First-principles data

- tetragonal Y4ScCu5 (P4/mmm), (110)-oriented surface, 7.2 Å thick film: GGA-PBEsol (remark: doubtful) mean density of states in a window of roughly ±0.2 eV centred on EF 0.877 states/eV per atom
- orthorhombic BiSnO2Br (Fmm2): r²SCAN cell volume per atom 19.9 A^3/atom